{"formula": "Eu2AtF3", "sg": "P-3m1, trigonal", "xc": "r2SCAN+rVV10", "density [g/cm³]": 7.88, "energy above competing phases [meV/atom]": 32}
{"formula": "AsCl3", "sg": "P212121, orthorhombic", "xc": "r2SCAN+D4", "density [g/cm³]": 2.65, "energy above competing phases [meV/atom]": -300}
{"formula": "Y2Hf5O13", "sg": "P-1", "xc": "DFT-PBE", "density [g/cm³]": 8.69, "cohesive energy [eV/atom]": 7.51}
{"formula": "LaNpN3", "sg": "Imma", "xc": "DFT-r2SCAN", "density [g/cm³]": 9.36, "energy above competing phases [meV/atom]": 8, "cohesive energy [eV/atom]": 6.08}
{"formula": "AgPbI3", "sg": "C2/m, monoclinic", "xc": "r2SCAN+rVV10", "density [g/cm³]": 5.94, "energy above competing phases [meV/atom]": 22, "cohesive energy [eV/atom]": 2.65}
{"formula": "Mn5TiN4", "sg": "P4/mmm", "xc": "DFT-r2SCAN", "density [g/cm³]": 5.95, "energy above competing phases [meV/atom]": 12, "cohesive energy [eV/atom]": 4.82, "states at Fermi level [per eV per atom]": 0.37}
{"formula": "Cs8Mn3F16", "sg": "P4/mmm, tetragonal", "xc": "r2SCAN+U", "density [g/cm³]": 4.45, "energy above competing phases [meV/atom]": 46, "states at Fermi level [per eV per atom]": 0.09}
{"formula": "antiperovskite Ca3SbN", "xc": "DFT-PBE", "density [g/cm³]": 3.69, "cohesive energy [eV/atom]": 3.84}
{"formula": "Cu7O4", "sg": "R-3m, rhombohedral", "xc": "DFT-r2SCAN", "density [g/cm³]": 5.75, "cohesive energy [eV/atom]": 3.98, "states at Fermi level [per eV per atom]": 0.558}
{"formula": "Tm(OH)3", "sg": "Cc, monoclinic", "xc": "optB86b-vdW", "density [g/cm³]": 5.61, "experimental value": "Tm(OH)3 (P63/m): density = 6.28 g/cm³"}
{"formula": "Ni2ZrSb", "sg": "P63/mmc, hexagonal", "xc": "DFT-r2SCAN", "density [g/cm³]": 8.68, "energy above competing phases [meV/atom]": 30, "cohesive energy [eV/atom]": 4.97, "states at Fermi level [per eV per atom]": 0.71}
{"formula": "ErIr2In", "sg": "P63/mmc, hexagonal", "xc": "DFT-r2SCAN", "density [g/cm³]": 14.26, "states at Fermi level [per eV per atom]": 1.034}
{"formula": "MnSbO3F", "sg": "Cc", "xc": "r2SCAN+U", "density [g/cm³]": 5.57, "states at Fermi level [per eV per atom]": 0.021}
{"formula": "Cd2P2Se6", "sg": "R-3, rhombohedral", "xc": "r2SCAN+rVV10", "density [g/cm³]": 5.08, "energy above competing phases [meV/atom]": -85, "cohesive energy [eV/atom]": 3.00, "experimental value": "density = 5.2 g/cm³ (rhombohedral, calculated from X-ray cell)"}
{"formula": "CaCO3", "sg": "P-1, triclinic", "xc": "r2SCAN+rVV10", "density [g/cm³]": 2.83, "energy above competing phases [meV/atom]": 13, "cohesive energy [eV/atom]": 6.16, "experimental value": "CaCO3 (R-3c): cohesive energy = 5.916 eV per atom; CaCO3 (calcite, R-3c): density = 2.71 g/cm³ (298 K)"}
{"formula": "K3U4O12", "sg": "P4/nmm, tetragonal", "xc": "r2SCAN+U", "density [g/cm³]": 6.73, "energy above competing phases [meV/atom]": 26}